DFT results

NiAuSn4 in P21/c / DFT (r2SCAN) / main component Vzz of the EFG tensor at Au: 22.6 ×10²¹ V/m² / EFG asymmetry parameter η at the Au site: 0.39
monoclinic Sr6IrIn2 in P2_1/c, #14 / DFT (r2SCAN) / main component Vzz of the EFG tensor at Ir: 5.40 ×10²¹ V/m² / EFG asymmetry parameter η at the Ir site: 0.69 / absolute value of the nuclear quadrupole coupling constant of iridium: 107 MHz / maximum iridium nuclear quadrupole resonance (NQR) frequency: 57.3 MHz / main component Vzz of the EFG tensor at In: 4.70 ×10²¹ V/m² / EFG asymmetry parameter η at the In site: 0.19
SrPt2CuSi2 in P-3m1 / DFT (r2SCAN) / main component Vzz of the EFG tensor at Pt: 9.10 ×10²¹ V/m² / EFG asymmetry parameter η at the Pt site: 0.00
trigonal KIrAsO6 in P312, #149 / DFT (r2SCAN) / main component Vzz of the EFG tensor at Ir: 6.81 ×10²¹ V/m² / EFG asymmetry parameter η at the Ir site: 0.12
Ir3PdAl4 in P4/mmm / DFT (r2SCAN) / main component Vzz of the EFG tensor at Pd: 0.38 ×10²¹ V/m²
orthorhombic NbAuZnAl in Pmmm, #47 / DFT (r2SCAN) / main component Vzz of the EFG tensor at Au: 29.6 ×10²¹ V/m² / EFG asymmetry parameter η at the Au site: 0.13
tetragonal LaPtAlSi2 in I4mm, #107 / DFT (r2SCAN) / main component Vzz of the EFG tensor at Pt: -5.80 ×10²¹ V/m² / EFG asymmetry parameter η at the Pt site: 0.00
hexagonal Ta4AuC2S in P-6m2, #187 / DFT (r2SCAN) / main component Vzz of the EFG tensor at Au: -43.5 ×10²¹ V/m² / EFG asymmetry parameter η at the Au site: 0.00 / absolute value of the nuclear quadrupole coupling constant of gold: 576 MHz / maximum gold nuclear quadrupole resonance (NQR) frequency: 288 MHz / main component Vzz of the EFG tensor at C: 0.18 ×10²¹ V/m²